LDA gives MgCdScN (R3m) a computed band-gap energy of 0.0 eV.

HSE06 gives Mn$_{3}$CuPtNi$_{7}$ (Pmmm) a near-Fermi-level density of states (DOS, window half-width ≈ 0.4 eV) of 0.279 states/eV per atom, a degree of spin polarisation around E$_{F}$ of -21.03 % and a maximum site-projected spin moment of 4.083 μ_B.

PET-OMat-S (machine-learned potential) predicts that W$_{7}$Ge (I4/mmm) has a V/N of 16 Å³/atom.

r²SCAN gives ZrNi3Ge2Si2 (Pm) (+5.4% shear strain between [010] and [100]) (remark: doubtful) a longest Ni–neighbour distance in the first coordination sphere of 2.953 Å.

r²SCAN gives In$_{2}$AlSbAs$_{2}$ (Imm2) a computed E$_{g}$^dir of 0.398 eV.

LDA gives SeO2 (P212121) (+3.6% shear strain between [100] and [001]) a computed E$_{g}$^dir of 3.402 eV.

PET-OMat-S (machine-learned potential) gives Nb$_{2}$CoNi$_{3}$ (Cmmm) a V/N of 13 Å³/atom.

PBEsol predicts that Sc2RuAu (Pm-3m) has a formation energy of -0.7 eV atom⁻¹.

r2SCAN+rVV10 predicts that Cr2MoSe4Te2 (P3m1) (remark: not the ground state; doubtful) has a computed band-gap energy of 0.0 eV.

r²SCAN gives SrAu2SnSe4 (I222) a V/N of 29 Å³/atom.

MN12-L predicts that rhombohedral graphite (C) (R-3m) has a reflectance at 589 nm of 27.22 %, a real part of the complex refractive index at 589 nm of 2.542, an extinction coefficient κ (λ = 589 nm) of 1.194, a real part of the complex refractive index at 193 nm of 0.819 and an extinction coefficient κ (λ = 193 nm) of 0.753. When C (diamond, Fd-3m) is measured, the refractive index is 2.4172 (yellow light).

r²SCAN gives Ni2Si (P63/mmc) (on the lattice of Pt2Si) a magnetic moment per atom of 0.0 Bohr magnetons per atom.

MVS predicts that Co$_{4}$NiPt$_{4}$Cu (Cm) has a magnetic moment per atom of 1.0 Bohr magnetons per atom.

HSE06 gives rhombohedral BiAlO$_{3}$ (R3c) (uniaxial [11-20] strain of -2.4%) a V/N of 11 Å³/atom.

HSE06 predicts that ordered Sc$_{0.5}$Ga$_{2.5}$BN$_{4}$ (P3m1) has a volumetric mass density of 5.265 g/cm³, an average nearest-neighbor distance of 1.805 Å, an a-axis lattice constant of 3.091 Å, a lattice constant c of 20.09 Å and a mean distance d$_{avg}$ of the 4 nearest atoms from the Ga site of 1.919 Å.

BEEF-vdW gives CoCr2SnO6 (R3) a maximum site-projected spin moment of 2.835 μ_B.

LDA predicts that Fe5BSi2 (I4/mcm) has a magnetic moment per atom of 0.9 Bohr magnetons per atom.

PET-OMAD-S (machine-learned potential) gives YTi$_{2}$Ge$_{4}$ (Immm) a min. optical phonon freq. at Γ (imag. as negative) of 61.74 1/cm.

optB86b-vdW gives Al2Ge3 (Fmmm) a V/N of 18 Å³/atom.

PET-OMAD-S (machine-learned potential) gives Hf4ZnGaN2 (P-6m2) a V/N of 15 Å³/atom.

PBEsol predicts that BaAl$_{2}$HfO$_{6}$ (I-42m) has a computed E$_{g}$^dir of 3.435 eV.

PBEsol gives HfMnIr$_{2}$Co$_{2}$Al$_{2}$ (P-4m2) a formation energy of -0.6 eV atom⁻¹.

LDA gives YLuLa$_{2}$O$_{6}$ (P-3m1) an effective mass of electrons of 0.47 m_e.

r²SCAN gives Fe5Sn (P4/mmm) a volumetric mass density of 8.226 g/cm³, an average nearest-neighbor distance of 2.547 Å, an a-axis lattice constant of 3.102 Å, a lattice constant c of 8.349 Å and a mean distance d$_{avg}$ of the 8 nearest atoms from the Sn site of 2.742 Å.